DFT results

We ran RPBE+D4 on diffusion of the Si vacancy along the coincidence interface of tetragonal MoSi2(110) with two sheets of graphene (matched at 4:13 surface cells, rotated by 13.9°, graphene strained by 2.1% and 1.8%) (remark: the same calculation in r2SCAN missed its lab check; an idealized interface) and found that its migration barrier in the easiest direction minus the bulk's, plus the segregation energy is -1.73 eV.